Computed values

PBEsol ΔSCF on r2SCAN+rVV10 geometries gives a C atom (in C2H8AlHfO3; bonded to 3 H and Al; one of 2 alike) of the adsorbed product of the step Hf-O-H* + AlMe3 → Hf-O-AlMe2* + CH4 (earlier: HfCl4 binds at O-H and loses Cl as HCl, then H2O replaces the grafted group's Cl with OH, releasing HCl (three times)) on α-cristobalite SiO2(101) with 4.9 Q³ silanols/nm² (surface coverage 0.61 nm⁻²) (remark: not checked against measurements; the product may have lower forms) a core-level C 1s binding-energy shift (relative to C bonded to 3 H and Al in gaseous AlMe3) of -0.45 eV.

HSE06 on r2SCAN geometries gives an O atom (bonded to 2 In and 1 Ga; 2.68 Å from the defect) at an O vacancy holding one H (charge +1; as H on metal; the missing O was bonded to 1 In, 1 Ga and 1 Zn; nearest metals Ga at 2.0 Å, Zn at 2.0 Å, In at 2.5 Å, Zn at 3.2 Å and In at 3.4 Å) in InGaZnO4 in the amorphous phase (remark: such values missed their lab check; a learned potential made the glass) a quadrupole coupling C_Q of ¹⁷O of 4.81 MHz.